First-principles data

Ca3La3Pd4 [C2], neutral La_{Pd} (site 3 of 3), 30-atom supercell, referenced to the pure elements; r2SCAN+SOC (remark: doubtful: it includes the strain energy of another functional's geometry); ΔE_f: 2.9 eV
In2PSb [P21/m], (010) surface, 5.5 Å film; HSE06 hybrid DFT; computed E_gap: 0.0 eV
Cr5Mo4 (1 1 0) surface [I4/mmm], 12.6 Å thick; HSEsol; electron work function: 4.9 eV
AlAuNb [I4mm]; MS0; DOS within ~0.2 eV of E_F: 0.561 states/eV per atom; mean carrier speed at the Fermi energy: 3.864 10⁵ m/s
Br2ClRb (0 1 0) surface [Cm], 5.1 Å thick; r2SCAN meta-GGA; VBM depth below vacuum: 6.9 eV
CdHgMg2SSe3 [Cm]; HSE06 hybrid DFT; mean atomic volume: 27 Å3/atom
Co6NiPd (11-20) surface [P3m1], 3.8 Å thick; HSE06 hybrid DFT (remark: doubtful: the run may have ended in a false, metastable or unconverged electronic or spin state); net magnetization: 1.7 μ_B/atom
AuSn3Sr2Zn4 [P-4m2], neutral V_{Sn} (4-fold site), periodic cell with 30 atoms; r2SCAN meta-GGA; DOS within ~0.4 eV of E_F: 0.357 states/eV per atom